First-principles data

- AgPtNiZn (I-4m2, No. 119): PBEsol (remark: without LO-TO splitting) top zone-centre optical mode 222 cm⁻¹
- MgAgZn2 (Cmmm): MACE-MPA-0 (machine-learned potential) (remark: without LO-TO splitting) top zone-centre optical mode 236 cm⁻¹
- Ta3Nb4 (I4/mmm, No. 139), +0.75% (110) biaxial strain: PET-OMat-S (machine-learned potential) (remark: without LO-TO splitting) top zone-centre optical mode 192 cm⁻¹
- Na2HPS4 (P1): PBEsol (remark: without LO-TO splitting) top zone-centre optical mode 2283 cm⁻¹
- BaSe2S (P-421m, No. 113), under uniaxial strain of -1% in the [100] direction: HISS (remark: without LO-TO splitting) top zone-centre optical mode 417 cm⁻¹
- RbCdCl3 (P63/mmc, No. 194): HSE06 (remark: without LO-TO splitting) top zone-centre optical mode 252 cm⁻¹
- Nb2PtS4Se2 (P3m1, No. 156): HSE06+D3(BJ) (remark: without LO-TO splitting) top zone-centre optical mode 415 cm⁻¹
- YTeI (Pmmn): rVV10 (remark: without LO-TO splitting) top zone-centre optical mode 176 cm⁻¹
- Sr3Al2As4 (C2/c, No. 15), at 1 GPa: PBEsol (remark: without LO-TO splitting) top zone-centre optical mode 351 cm⁻¹
- Mg3CdSe4 (R-3m, No. 166), lattice fixed to that of Mg3ZnSe4: PBEsol (remark: without LO-TO splitting) top zone-centre optical mode 335 cm⁻¹
- LiAgPb2Br6 (R3, No. 146), lattice fixed to that of LiAgPb2Cl6: r2SCAN (remark: without LO-TO splitting) top zone-centre optical mode 310 cm⁻¹
- PtTeBr2 (P21/m, No. 11): rVV10 (remark: without LO-TO splitting) top zone-centre optical mode 202 cm⁻¹
- NdFe2Si2 (I4/mmm, No. 139): SevenNet-l3i5 (machine-learned potential) (remark: without LO-TO splitting) top zone-centre optical mode 396 cm⁻¹
- MgCdZn4Te6 (P3m1): r2SCAN (remark: without LO-TO splitting) top zone-centre optical mode 285 cm⁻¹
- Ag2CO3 (P21/m, No. 11), [001]–[010] shear strain: +1.5%: PBEsol (remark: without LO-TO splitting) top zone-centre optical mode 1497 cm⁻¹
- LiNaMoS4 (I-4): r2SCAN (remark: without LO-TO splitting) top zone-centre optical mode 476 cm⁻¹
- Zr2SiGeO8 (I-4m2): r²SCAN+D3(BJ)-ATM (remark: without LO-TO splitting) top zone-centre optical mode 980 cm⁻¹
- Ca2Zn2OSe2F2 (I4/mmm): r2SCAN (remark: without LO-TO splitting) top zone-centre optical mode 501 cm⁻¹
- Sr2Au3Ge (R-3m, No. 166), -0.75% (0001) biaxial strain: PBEsol (remark: without LO-TO splitting) top zone-centre optical mode 163 cm⁻¹
- SrLaAg2Si2 (P-3m1, No. 164): SevenNet-0 (machine-learned potential) (remark: without LO-TO splitting) top zone-centre optical mode 243 cm⁻¹
- Cd3S2Se (Immm), at 1.5 GPa: CHGNet 0.3.0 (machine-learned potential) (remark: without LO-TO splitting) top zone-centre optical mode 189 cm⁻¹
- Hf2AlC (R-3m, No. 166), lattice fixed to that of Hf2GaC: PET-OMat-S (machine-learned potential) (remark: without LO-TO splitting) top zone-centre optical mode 593 cm⁻¹
- TiTaWAg (P4mm, No. 99): MACE-MPA-0 (machine-learned potential) (remark: without LO-TO splitting) top zone-centre optical mode 238 cm⁻¹
- InSnF5 (Immm, No. 71): PBEsol (remark: without LO-TO splitting) top zone-centre optical mode 556 cm⁻¹